Within the RPA on a reaction (on r2SCAN's orbitals, with some energies from r2SCAN), MgNi<sub>2</sub>H<sub>3</sub> (space group Cmce) (reaction: emptying_H2) (remark: with the correction of another form of a product) is found to have an average energy to remove all H<sub>2</sub> in the random phase approximation of 0.13 eV per molecule. Within the RPA on a reaction (on r2SCAN's orbitals), Mg<sub>2</sub>RhH<sub>5</sub> (space group P4/nmm) (reaction: emptying_H2) is found to have an average energy to remove all H<sub>2</sub> in the random phase approximation of 0.54 eV per molecule. Within the RPA on a reaction (on r2SCAN's orbitals, with some energies from r2SCAN), NaYIrH6 (space group F-43m) (remark: from its rivals) is found to have an average energy to remove all H<sub>2</sub> in the random phase approximation of 0.83 eV per molecule.